With optPBE-vdW, we obtain for Al4Pd5Ta (P4/mmm) a near-Fermi-level density of states (DOS, window half-width ≈ 0.2 eV) of 0.439 states/eV per atom.

Calculations on MnCuTlSe2 (I-4m2) with DFT-r2SCAN (remark: not the ground state) yield a unit-cell edge length a of 4.065 Å and a unit-cell edge length c of 14.03 Å.

With DFT-HSE06, we obtain for AlGaMgSe2STe (P1) a theoretical E_gap of 2.92 eV.

With HISS, we obtain for Zn4MgS4Te (11-20) (R3m) (7.9 Å film) a VBM depth below vacuum of 6.30 eV.